Within r2SCAN-D4//ωB97X-D3(BJ), the gas-phase oxidative addition IrCp(CO) + CH3OH → IrH(CH3O)Cp(CO) (remark: the same calculation in ωB97M-V missed its lab check on transition metals' reaction enthalpies; strong spin-orbit coupling is left out) is found to have a reaction enthalpy at 298 K of -143.0 kJ/mol. the bimolecular gas-phase abstraction step H + SiCl4 → SiCl3 + HCl was studied in CCSD(T)//ωB97X-D3(BJ), where its reaction enthalpy at 298 K equals 26.5 kJ/mol.